According to DD-PBE0 on HSE06 geometries, a pair made of calcium substituting for hafnium and a hydrogen interstitial (Ca_Hf–H_i) in monoclinic hafnium dioxide (space group #14) (charge 0, spin 1/2, about C1 symmetry, nucleus: Hf with 7 O at 2.07 to 2.16 Å, 2.07 Å from the atom with the most spin) (remark: this charge is never the stable one; the isotropic part lacks core polarization) has a Hf-177 isotropic HFCC of -22.2 MHz and an axial part (A∥ − A_iso)/2 of the ¹⁷⁷Hf hyperfine tensor of 0.82 MHz.